Simulation summary

| compound | case | functional | remark | ¹⁷O hyperfine coupling (A_xx + A_yy + A_zz)/3 [MHz] | ¹⁷O dipolar hyperfine coupling T (A∥ = a_iso + 2T) [MHz] |
|---|---|---|---|---|---|
| alpha-quartz silica | Fe_{Si} defect, charge -2, spin 2, about C2 symmetry, nucleus: O with 1 Si at 1.56 Å and 1 Fe at 1.95 Å, 1.95 Å from the atom with the most spin, mean of 2 alike | r2SCAN on HSE06 geometries | in a test radical the isotropic part was over 25% off the all-electron value | -11.2 | -1.41 |